Crystal	System	Functional	Remark	Substitution energy E_sub [eV]
LiNbO3-type lithium tantalate	Na incorporated on the Li sublattice (Na(Li)), 1 out of 8	HSE	doubtful: it includes the strain energy of another functional's geometry	0.78